Simulation summary

InGa3Te3S (P3m1), P = 0.5 GPa; MACE-MPA-0+D3(BJ) (machine-learned potential) (remark: without LO-TO splitting); maximum zone-center phonon frequency (no LO-TO splitting): 262 cm⁻¹